Computed values

[DFT-r2SCAN] orthorhombic Ti2HfSn [Cmcm]: energy of formation = -0.34 eV per atom
[r2SCAN+rVV10] Pb2AlTaO6 [Fm-3m]: energy of formation = -2.50 eV per atom
[MACE-MPA-0 (machine-learned potential)] hexagonal TaNiGe [P-6m2]: energy of formation = -0.31 eV per atom
[DFT (LDA)] orthorhombic NbVAl [Imma] (remark: doubtful: it includes the strain energy of another functional's geometry): energy of formation = -0.16 eV per atom
[DFT-r2SCAN] tetragonal NbAg3 [P4/nmm]: energy of formation = 0.16 eV per atom
[PET-OMat-S (machine-learned potential)] MgAgScTe3 [Cm]: energy of formation = -0.73 eV per atom
[DFT-r2SCAN] CaPt5Bi6 [R32]: energy of formation = -0.15 eV per atom
[SevenNet-0 (machine-learned potential)] hexagonal LaPtSb [P6_3/mmc]: energy of formation = -1.19 eV per atom